Simulation summary

Calculations on an O atom (bonded to 1 Ga and 2 Zn at 1.84 to 1.96 Å) in a-GaZnO (Ga:Zn = 2:1) (defect-free, melt-quenched sample 5) with r²SCAN with semicore states (remark: such values missed their lab check; a learned potential made the glass) yield a C_Q (e²qQ/h) of ¹⁷O of 3.62 MHz.